Calculations on the (110) surface of half-Heusler LuPtBi (F-43m) (9.4 Å film) with GGA-PBE yield a surface energy of 0.99 J/m2.

With r2SCAN meta-GGA, we obtain for a neutral hafnium-on-beryllium antisite (HfBe) (site 2 of 3) in ordered Be₅Hf₀.₅Zr₀.₅ (P6/mmm) (36-atom cell) a mean outward shift of the defect site's first shell of neighbours of 0.193 Å and a largest shift of a host atom of 0.196 Å.